Simulation summary

MnCs$_{2}$Br$_{5}$ (space group #123)
functional: r²SCAN+U+rVV10
mean Bader atomic volume of cesium: 38.0 Å3
mean Bader atomic volume of manganese: 10.7 Å3
mean Bader atomic volume of bromine: 37.1 Å3

BaCuAs2 (space group Fmm2)
functional: r2SCAN
mean Bader atomic volume of barium: 27.0 Å3
mean Bader atomic volume of copper: 13.8 Å3
mean Bader atomic volume of arsenic: 28.3 Å3